Calculated properties

| formula | symmetry | case | theory | result | measured |
|---|---|---|---|---|---|
| α′-Ga2S3 | Cc | - | HSE06 | calculated minimum direct energy gap 2.96 eV | band gap = 3.2 eV |
| AgGaGeS4 | P1 | - | derived from AMSET without the carriers' screening of phonons (r2SCAN's bands fitted to HSE06's, with spin-orbit coupling), and from the phonons' Boltzmann equation (r2SCAN) | peak p-type ZT at 600 K with the lattice thermal conductivity scaled from 300 K 0.155 | - |
| Na7SbO6 | R3 | - | HSE06, on the structure from r2SCANh, of the electrons alone, at long wavelengths | refractive index n (HSE06) 1.658; Δn (HSE06) 0.012 | - |
| thallium barium silver telluride TlBaAg2Te4 | I4mm | - | r2SCAN+rVV10, harmonic | minimum r2SCAN phonon frequency at cell-doubling zone-boundary points (negative if imaginary) 15 1/cm; highest Γ-point phonon frequency without LO-TO splitting (r2SCAN) 126 1/cm; frequency of the lowest-lying optic mode at the Brillouin-zone centre (r²SCAN, imaginary taken as negative) 22 1/cm; r2SCAN phonon frequency averaged over all modes 77 1/cm; zero-point energy (ZPE) calculated with r2SCAN 14.2 meV per atom; upper edge divided by lower edge of the lowest-frequency gap in the r2SCAN phonon spectrum (set to 1 without a gap) 1 | - |
| Ca4PdAu intermetallic | C2/c | - | G₀W₀@r2SCAN | hot-electron lifetime at 2 eV (G0W0) 4.3 fs; λ_IMFP of electrons at an energy of 2 eV (G0W0) 0.9 nm; λ_IMFP of electrons at an energy of 5 eV (G0W0) 0.2 nm; quasihole lifetime at 2 eV from one-shot GW 3.4 fs; inelastic mean free path (IMFP) of 2 eV holes from G₀W₀ 1.3 nm | - |
| niobium vanadium oxide NbV2O6 | P1 | - | r2SCAN+U | phonon mean free path at 50% cumulative lattice thermal conductivity at 300 K (BTE, r2SCAN+U) 39.4 nm; four-phonon contribution to the total scattering rate of heat-carrying phonons at 300 K (BTE, r2SCAN+U) 3.2 % | - |
| GdNiAl intermetallic | P-62m | (11-21) surface plane | r²SCAN | surface energy 1.3 J m⁻² | - |
| hexagonal YGaO3 | P63cm | - | TASK | calculated Eg^dir − Eg (TASK) 0.00 eV | - |
| titanium tungsten boride TiWB2 | Amm2 | - | r²SCAN | lowest principal value of ρe-ph at 300 K from the r2SCAN functional 10.93 uOhm cm | - |
| erbium nickel phosphide ErNi4P2 | P42/mnm | - | r²SCAN | lowest principal resistivity ρ_min at 300 K (phonon scattering only) 36.25 uOhm cm | - |
| sodium niobium oxide NaNbO2 | P63/mmc | - | DD-r2SCANH with spin-orbit coupling | calculated band gap 2.4 eV | - |
| sodium tin selenide NaSn4Se8 | R-3m | (0001) surface plane | r2SCAN+rVV10 | surface energy 0.2 J m⁻² | - |